formula  case  functional  remark  O 1s core-level binding energy (CLBE, Fermi-level reference, aligned to one measured peak) [eV]
H-covered Ru(0001) (θ = 1 ML, fcc sites)  O atom (in HO4Ru; bonded to Ru, and to 3 Ru of the surface) of reacted RuO4 (turned into HO4Ru (with H from the slab, on Ru)), surface coverage 0.99 nm⁻²  r²SCAN ΔSCF on r²SCAN+rVV10 geometries  its lab check passed, but had no case like this; other products may be lower  530.77